Q: What does HSE06 with spin–orbit coupling give for mobile holes (h⁺) in Pb2Se5 in P1?
A: The Seebeck coefficient at 900 K and a carrier concentration of 1e+18 cm⁻³ is -120 μV K⁻¹, the Seebeck coefficient at 900 K and a carrier concentration of 1e+19 cm⁻³ is 314 μV K⁻¹, the Seebeck coefficient at 900 K and a carrier concentration of 1e+20 cm⁻³ is 278 μV K⁻¹ and the Seebeck coefficient at 900 K and a carrier concentration of 1e+21 cm⁻³ is 129 μV K⁻¹.

Q: What does DFT-r2SCAN give for Zn3P2S8 in P-4n2 (600 K)?
A: The κ_L along a is 1.9 W/m·K, the LTC along the b-axis is 1.9 W/m·K and the lattice thermal conductivity along the c axis is 2.6 W/m·K.

Q: What does r2SCAN+rVV10 and r2SCAN give for C24H20BNa in I-42m?
A: The peak center of the strongest Raman line is 79 1/cm, the area percentage of the strongest Raman peak is 17, the scattering efficiency of the strongest Raman-active phonon is 220 ×10⁻⁹ per cm per sr, the differential Raman cross section per unit volume summed over all lines is 1300 ×10⁻⁹ per cm per sr and the average ion-clamped dielectric constant is 2.79.

Task: estimate the r2SCAN+U result for CoGaTeO6 in P42nm (300 K).
Answer: κ_L along a in a single 100 nm grain 14 W/m·K, b-axis lattice thermal conductivity of a single 100 nm grain 14 W/m·K and lattice contribution to the thermal conductivity along c within one grain of size 100 nm 15 W/m·K